DFT results

Cd₂MgSSe₂ (Cmc2₁), In-for-Cd substitution, in the growth that favours it most by r2SCAN+rVV10 with HSE06 band edges (remark: further charges may be stable) → formation energy (charge +1, Fermi level at VBM) -1.55 eV, formation energy (charge -1, Fermi level at VBM) 3.63 eV
Ag₂La₂O₂SeTe (P4mm), N-for-O substitution, in the growth that favours it most by r2SCAN with HSE06 band edges → formation energy (charge 0, Fermi level at VBM) 2.71 eV, formation energy (charge -1, Fermi level at VBM) 2.74 eV